Computed values

We ran mBEEF on Ca3MgIn (space group Cmcm) and found that its density of states within about 0.2 eV of the Fermi level is 0.504 states/eV per atom. We ran DFT (PBEsol) on a (110)-oriented surface of NiYF5 (space group C2/c, no. 15) (10.1 Å film) (remark: not the ground state) and found that its net moment is 0.29 μB per atom. We ran HLE17 on a (001) film of RbNaCdO2 (about 7 Å thick (on the ordered crystal's own axes), with Tl for the outermost Rb) and found that its ionization potential is 5.30 eV. When Sc2TiO5 (space group Cmcm) is calculated with MACE-MPA-0 (machine-learned potential), the volume is 12.9 Å³ per atom.